DD-PBE0 on HSE06 geometries gives In on a lattice site adjacent to the Cr interstitial in silicon-I (charge 0, spin 5/2, about C3v symmetry, nucleus: Si with 4 Si at 2.35 to 2.36 Å, 4.5 Å from the atom with the most spin, mean of 3 alike) (remark: the isotropic part lacks core polarization) an isotropic ²⁹Si hyperfine coupling a of -2.92 MHz and an axial ²⁹Si hyperfine coupling b (A∥ = a + 2b) of -0.17 MHz.